Within vdW-DF3-opt1, a two-dimensional crystal of PbIn2F4 (space group No. 139) (2-layer-thick film) is found to have a valence band maximum below the vacuum level of 4.97 eV.
The (110) surface of Mg2SeTe (space group P4/mmm) (11.4 Å film) was studied in DFT-PBEsol, where its valence band maximum below the vacuum level equals 5.24 eV.
a (101)-oriented Al2SrTe4 surface (space group No. 125) (7.7 Å thick film) was studied in TASK, where its valence band maximum below the vacuum level equals 5.58 eV.
Within vdW-DF-cx, a (100)-oriented AuNaSe2 surface (space group No. 14) (13.6 Å thick film) is found to have a valence band maximum below the vacuum level of 5.25 eV.
Within rVV10, a (11-20)-oriented Al2C surface (space group No. 194) (9.3 Å thick film) is found to have a valence band maximum below the vacuum level of 4.21 eV.
Within vdW-DF-C09, a (11-20)-oriented Ba2PI surface (space group No. 166) (11.7 Å thick film) is found to have a valence band maximum below the vacuum level of 2.57 eV.
Within DFT-r2SCAN, a (110)-oriented PbO2 surface (space group No. 12) (8.8 Å thick film) is found to have a valence band maximum below the vacuum level of 7.07 eV.
Within DFT-HSE06, a sheet of Ga2TeS (remark: doubtful) is found to have a valence band maximum below the vacuum level of 5.30 eV.
a (110)-oriented BiNiLa surface (space group No. 216) (9.4 Å thick film) was studied in rMS-RPBEl, where its valence band maximum below the vacuum level equals 3.14 eV.
The (001) surface of FrGaS2 (space group C2/c) (10.9 Å film) was studied in DFT-PBEsol, where its valence band maximum below the vacuum level equals 5.28 eV.
Within r²SCAN+D3(BJ)-ATM, a (010)-oriented Ti2Ga2O7 surface (space group No. 14) (14.7 Å thick film) is found to have a valence band maximum below the vacuum level of 7.56 eV.
Within TASK, a (001)-oriented SrSeO4 surface (space group No. 63) (11.3 Å thick film) is found to have a valence band maximum below the vacuum level of 7.61 eV.
Within SCAN, a sheet of InSbGeTe4 (space group R3m) (1 layer) (remark: doubtful) is found to have a valence band maximum below the vacuum level of 4.88 eV.
Within HSE06+D3, a two-dimensional crystal of HfS2 (space group No. 166) (4-layer-thick film) is found to have a valence band maximum below the vacuum level of 6.99 eV.
Within DFT-HSE06, a (001)-oriented AlGa2ScO6 surface (space group No. 15) (10.3 Å thick film) is found to have a valence band maximum below the vacuum level of 7.56 eV.
Within DFT-HSE06, a (110)-oriented pyrite PdN2 surface (3.4 Å thick film) is found to have a valence band maximum below the vacuum level of 4.78 eV.
A two-dimensional crystal of CdV2Br6 was studied in HISS, where its valence band maximum below the vacuum level equals 7.43 eV.
Within DFT-HSE06, a (110)-oriented ordered CdS0.75Se0.25 surface (space group No. 31) (10.9 Å thick film) is found to have a valence band maximum below the vacuum level of 6.56 eV.
Within DFT-PBEsol, a (100)-oriented AlIn2As2Sb surface (space group No. 119) (8.6 Å thick film) is found to have a valence band maximum below the vacuum level of 4.71 eV.
I_Br (site 2 of 3) in a sheet of AlAuClBr3 (substitution level 1/18) was studied in HSEsol (remark: doubtful), where its valence band maximum below the vacuum level equals 7.57 eV.
Within r²SCAN+rVV10, a (100)-oriented Ag2KPSe4 surface (space group No. 121) (3.4 Å thick film) is found to have a valence band maximum below the vacuum level of 5.56 eV.
The (100) surface of Mg2CdSe2Te (space group Cmc21) (6.5 Å film) was studied in PBEsol+D3, where its valence band maximum below the vacuum level equals 5.70 eV.
a (001)-oriented CrSr2N3 surface (space group No. 2) (18.1 Å thick film) was studied in HISS, where its valence band maximum below the vacuum level equals 4.30 eV.
a (10-10)-oriented Cd6SSe5 surface (space group No. 157) (19.2 Å thick film) was studied in DFT-r2SCAN, where its valence band maximum below the vacuum level equals 6.05 eV.
a (11-20)-oriented In4NP3 surface (space group No. 156) (4.0 Å thick film) was studied in DFT-HSE06, where its valence band maximum below the vacuum level equals 5.96 eV.
A two-dimensional crystal of SnFBr (space group No. 11) (2-layer-thick film) was studied in DFT-HSE06 (remark: doubtful: the cells may differ in a second way, such as a distortion that only some of them made, so their differences needn't come from the stated change), where its valence band maximum below the vacuum level equals 6.07 eV.
Within DFT-PBEsol, a (110)-oriented Zn2MgTe3 surface (space group No. 36) (12.8 Å thick film) is found to have a valence band maximum below the vacuum level of 5.46 eV.
a (010)-oriented CaCs2ClI3 surface (space group No. 71) (6.0 Å thick film) was studied in DFT-HSE06, where its valence band maximum below the vacuum level equals 6.46 eV.
A neutral Ag-on-Se antisite (3-fold site) in a sheet of AgBSe2 (32-atom cell) was studied in DFT-r2SCAN (remark: doubtful), where its valence band maximum below the vacuum level equals 4.50 eV.
Within DFT-HSE06, a (010)-oriented EuH2 surface (space group No. 62) (5.4 Å thick film) is found to have a valence band maximum below the vacuum level of 2.39 eV.
a (001)-oriented ordered Sc0.6Ga0.4N surface (space group No. 71) (7.7 Å thick film) was studied in r²SCAN+SOC, where its valence band maximum below the vacuum level equals 3.01 eV.
Within DFT-HSE06, a (110)-oriented Zn2Cs2STe2 surface (space group No. 12) (4.1 Å thick film) is found to have a valence band maximum below the vacuum level of 4.69 eV.